Computed values

| Crystal | Case | Theory | Remark | Result |
|---|---|---|---|---|
| Si(100)(2×1)-Cl, one Cl atop each dimer atom | etch step (*O)2(*SiCl)SiCl + HCl(g) → (*O)2SiCl2 + *SiHCl (HCl breaking the Si-Si dimer bond; O inserted in two of its back bonds), 1.18 nm² cell | ωB97M-V//r²SCAN+rVV10 | not checked against measurements | E_ads of the reactant prior to reaction (more negative = stronger binding) -0.14 eV; ΔE from the separated reactants to the product -0.91 eV |
| α-cristobalite SiO2(101) with 4.9 single silanols per nm² | etch step (*O)3SiCl + H2O(g) → (*O)2SiCl(OH) + *OH (H2O breaking the Si-O back bond), 1.63 nm² cell | HSE06-D3(BJ)//r²SCAN+rVV10 with a CCSD(T) cluster correction | not checked against measurements | E_ads = E(surface + reactant) − E(surface) − E(reactant) -0.61 eV; reaction energy ΔE_r (product relative to isolated reactants) 0.07 eV |